low quartz (SiO$_2$), Sn incorporated on the Si sublattice neighboring S incorporated on the O sublattice, +3 charge state, S = 1/2, symmetry close to C1 by r2SCAN on HSE06 geometries -> total oxygen spin population 0.38 electrons, total sulfur spin population 0.62 electrons, total silicon spin population 0.00 electrons, total tin spin population 0.00 electrons
m-ZrO$_2$, vanadium incorporated on the Zr sublattice, +2 charge state, S = 1/2, symmetry close to C1 by PBEsol on HSE06 geometries (remark: a lower, rearranged state exists) -> total oxygen spin population 1.03 electrons, total vanadium spin population -0.01 electrons, total zirconium spin population -0.03 electrons